| compound | symmetry | system | theory | remark | result |
|---|---|---|---|---|---|
| MnAlTe4 | P2/m | sheet, 2 layers | mBEEF | - | DOS spin polarization near EF 4.37 %; maximum site-projected spin moment 3.524 μ_B |
| CoIn2 | Fddd, #70 | (100) surface, thickness t = 7.7 Å | r²SCAN | doubtful | DOS spin polarization near EF -3.47 % |
| Co2FeAl | Fm-3m | Ti substituting for Al, 1 in 8 | GGA-PBEsol | doubtful | DOS spin polarization near EF -20.88 % |
| Y2Co4Si3P | P4mm | - | DFT-LDA | doubtful: the average over energy may be far from the value at the Fermi level itself, and can even change the other way | DOS spin polarization near EF 3.98 % |
| CoTi3Zn2 | P4/mmm, #123 | Ni dopant on a Co site (Ni_Co), substitution level 1/4 | MS-PBEl | - | DOS spin polarization near EF 31.39 %; maximum site-projected spin moment 1.434 μ_B |
| Bi2IO4Pr | P4/mmm, #123 | neutral missing I atom (V_I), calculated in a cell of 32 atoms | GGA-PBEsol | - | DOS spin polarization near EF 90.05 %; net spin magnetization integrated over the cell 7.64 μ_B; maximum site-projected spin moment 1.819 μ_B |
| Fe5Hf6Ni | C2/m, #12 | Co dopant on a Fe site (Co_Fe) (site 2 of 3), substitution level 1/10 | r²SCAN | - | DOS spin polarization near EF 16.58 %; maximum site-projected spin moment 1.253 μ_B |
| Ag2Cu5Ni | R3m, #160 | Cd dopant on an Ag site (Cd_Ag) (next to 6 Ag and 6 Cu), 12.5% Cd doping | GGA-PBEsol | doubtful | DOS spin polarization near EF -10.72 %; net spin magnetization integrated over the cell 0.741 μ_B; maximum site-projected spin moment 0.203 μ_B |